According to LDA, tetragonal Al1 Ru1 W1 (space group I4mm, no. 107) has a density of states within about 0.2 eV of the Fermi level of 0.459 states/eV per atom and a mean Fermi velocity of 4.769 10⁵ m/s.

According to r²SCAN+SOC, hexagonal Pt5 W1 (space group P-62m, no. 189) (+3% uniaxial strain parallel to [1-100]) has a density of states within about 0.2 eV of the Fermi level of 0.978 states/eV per atom, an energy relative to the unstrained cell of 9.649 meV/atom and a uniaxial stress, positive in tension of 6.186 GPa.

At the HISS level, tetragonal Au1 Zr1 (space group P4/nmm, no. 129) shows a density of states within about 0.2 eV of the Fermi level of 0.410 states/eV per atom and a mean Fermi velocity of 5.500 10⁵ m/s.

At the HSE06 level, monoclinic Nb1 W2 (space group C2/m, no. 12) shows a density of states within about 0.2 eV of the Fermi level of 0.417 states/eV per atom.

According to HSE06, tetragonal Al1 Pd2 Y3 (space group P4/mmm, no. 123) has a density of states within about 0.2 eV of the Fermi level of 0.466 states/eV per atom.

At the SCAN+rVV10 level, rhombohedral As1 Ga5 P1 Sb3 (space group R3m, no. 160) (keeping the Al5PAsSb3 lattice) shows a density of states within about 0.2 eV of the Fermi level of 0.032 states/eV per atom.

At the PBEsol level, trigonal As2 Rh3 (space group P-3m1, no. 164) shows a density of states within about 0.2 eV of the Fermi level of 1.061 states/eV per atom.

According to HSEsol, orthorhombic Ge1 Ti1 (space group Immm, no. 71) has a density of states within about 0.2 eV of the Fermi level of 0.551 states/eV per atom.

According to rMS-RPBEl, Ti3NbMoSi3 (space group P4mm) (on the lattice of Ti3NbMoAl3) has a density of states within about 0.2 eV of the Fermi level of 0.455 states/eV per atom, a spin polarisation near the Fermi level of -0.22 % and a largest spin moment on one atom of 0.640 μB.

At the optB88-vdW level, tetragonal Sb1 Ti1 V2 (space group P42/mmc, no. 131) shows a density of states within about 0.2 eV of the Fermi level of 1.409 states/eV per atom.

At the r²SCAN-L level, tetragonal Ag2 Cu1 (space group P4/mmm, no. 123) shows a density of states within about 0.2 eV of the Fermi level of 0.291 states/eV per atom.

According to r2SCAN, tetragonal Ga1 P1 (space group I4mm, no. 107) has a density of states within about 0.2 eV of the Fermi level of 0.343 states/eV per atom and a mean Fermi velocity of 8.458 10⁵ m/s.